Simulation summary

We ran MACE-MPA-0 (machine-learned potential) on Ga2AlP2As [P3m1] (ε_[1-100] = +1%, uniaxial) and found that its strain energy per atom is 0.729 meV per atom and its uniaxial stress (+ tensile, − compressive) is 1.084 GPa.